First-principles data

According to r²SCAN, SnO2 [P42/mnm] (rutile-type structure, in tension along [001], other stresses relaxed) has an energy relative to the unstrained structure at 1% tensile strain of 1.2 meV atom⁻¹, an energy relative to the unstrained structure at 2.5% tensile strain of 7.3 meV atom⁻¹, an energy relative to the unstrained structure at 5% tensile strain of 27.5 meV atom⁻¹, an energy relative to the unstrained structure at 7.5% tensile strain of 58.0 meV atom⁻¹, an energy relative to the unstrained structure at 10% tensile strain of 97.0 meV atom⁻¹ and an energy relative to the unstrained structure at 12.5% tensile strain of 142.5 meV atom⁻¹.